HSE06@PBE run on PbSiCl6 [P312] finished: theoretical bandgap energy = 4.51 eV
GGA-PBEsol run on TaVN₂ (tantalum vanadium nitride) [P6̄m2] finished: theoretical bandgap energy = 0.00 eV
optB88-vdW run on Cd3F2Br3Cl [Fmm2] finished: theoretical bandgap energy = 1.96 eV
HSE06@PBE run on ZrO2 [P42/nmc], (100) surface, 7.2 Å film finished: theoretical bandgap energy = 5.40 eV; vs observed: bulk ZrO2 (tetragonal, P42/nmc): band gap = 5.8 eV
GGA-PBE run on ordered Ga₀.₇₅Al₀.₂₅P₀.₅As₀.₅ [Cm] finished: theoretical bandgap energy = 1.04 eV
GGA-PBEsol run on W-Cu compound WCu [P4/mmm], (110) slab, 11.2 Å thin film finished: theoretical bandgap energy = 0.00 eV
DFT-LDA run on (010)-oriented ordered Hf₀.₅Ti₀.₅O₂ surface [Pc], 14.7 Å thin film finished: theoretical bandgap energy = 2.65 eV; vs observed: Hf0.5Ti0.5O2 (orthorhombic, Pbcn): optical gap = 3.42 eV (nanostructure, nanocrystalline sputtered film, allowed indirect transition, optical transmission)
RPBE run on Mg4Ti2SiGeO12 [R3] finished: theoretical bandgap energy = 3.27 eV
WC run on Pt-Pd compound Pt₂Pd₃, (100)-oriented film, parent-cubic {211} orientation, thickness of about 8 Å, with replacement of the outermost palladium by ruthenium finished: theoretical bandgap energy = 0.00 eV
GGA-PBE run on SnSiO4 [Pmn21] finished: theoretical bandgap energy = 1.82 eV
HSE06 hybrid DFT run on germanium(II) sulfide (GeS), nanosheet finished: theoretical bandgap energy = 1.84 eV
r2SCAN+D4 run on CdO [F-43m], (110) surface, 9.1 Å film finished: theoretical bandgap energy = 0.77 eV; vs observed: bulk CdO (Fm-3m): optical gap = 2.1 eV (mostly optical gaps, may exceed electronic gap)
GGA-PBEsol run on GeSc2Te4 [I-4m2] finished: theoretical bandgap energy = 0.25 eV
DFT-LDA run on ordered InTe₀.₅Se₀.₅ [R3m], nanosheet, N = 2 layers finished: theoretical bandgap energy = 0.65 eV
HSE06@PBE run on aluminum orthotantalate (AlTaO₄) [C2/m], (100) slab, 11.6 Å thin film finished: theoretical bandgap energy = 5.89 eV
WC run on Mg4Se3S [Pm-3m] finished: theoretical bandgap energy = 1.88 eV
HSE06@PBE run on ordered In₀.₂₅Ga₀.₇₅Se [Cm], nanosheet, 1-layer slab finished: theoretical bandgap energy = 2.59 eV
DFT-LDA run on CdHgSTe [P3m1], (11-20) surface, 6.5 Å film finished: theoretical bandgap energy = 1.35 eV
PBE0 run on PbCaTi₂O₆ (lead calcium titanium oxide) [I4̄2m] finished: theoretical bandgap energy = 3.78 eV
HSE06 hybrid DFT run on (110)-oriented chalcopyrite CGSe surface [I4̄2d], 8.0 Å thin film finished: theoretical bandgap energy = 2.02 eV; vs observed: bulk CuGaSe2 (chalcopyrite, I-42d): band gap = 1.67 eV (direct)
PBE0@PBE run on strontium magnesium tetrafluoride (SrMgF₄) [Cmc2₁], (010) slab, 14.7 Å thin film finished: theoretical bandgap energy = 9.20 eV
GGA-PBEsol run on scandium(III) oxide (Sc₂O₃) [R3̄c], (0001) slab, 4.7 Å thin film finished: theoretical bandgap energy = 2.51 eV; vs observed: bulk Sc2O3 (Ia-3): band gap = 5.7 eV
r2SCAN+rVV10 run on dithallium oxide (Tl₂O) [R3̄m], nanosheet, 1-layer slab finished: theoretical bandgap energy = 1.19 eV
HSE06@PBE run on tin(IV) oxide (SnO₂) [P3₂21], (0001) slab, 10.4 Å thin film finished: theoretical bandgap energy = 3.34 eV; vs observed: bulk SnO2 (rutile, P42/mnm): band gap = 3.7 eV
GGA-PBE run on indium gallium zinc oxide (InGaZnO₄) [R3m] finished: theoretical bandgap energy = 1.15 eV; vs observed: InGaZnO4 (phase not stated): band gap = 3.4 eV
r2SCAN meta-GGA run on (0001)-oriented h-magnesium monoxide surface [P6₃/mmc], 12.7 Å thin film finished: theoretical bandgap energy = 3.93 eV; vs observed: bulk MgO (Fm-3m): band gap = 7.6 eV
GGA-PBEsol run on bromellite (beryllium monoxide), (112̄0) slab, 13.5 Å thin film finished: theoretical bandgap energy = 6.13 eV; vs observed: bulk BeO (bromellite, P63mc): band gap = 10.2 eV
HSE06 hybrid DFT run on ordered YSc₁.₅In₁.₅N₄ [Cmm2] finished: theoretical bandgap energy = 2.34 eV
r2SCAN+rVV10 run on Sc-Pt compound ScPt₃, (111)-oriented film, ~9 Å thick, outermost Sc replaced by La finished: theoretical bandgap energy = 0.00 eV
HSE06 hybrid DFT run on WMoSe3Te [C2/m], sheet, 1 layer finished: theoretical bandgap energy = 1.77 eV
GGA-PBEsol run on GaVC2 [R3m], (11-20) surface, 6.6 Å film finished: theoretical bandgap energy = 0.48 eV
HSE06@PBE run on ordered In₀.₅Ga₁.₅O₃ [R3] finished: theoretical bandgap energy = 3.77 eV; vs observed: In0.5Ga1.5O3 (alloy): band gap = 4.55 eV (film)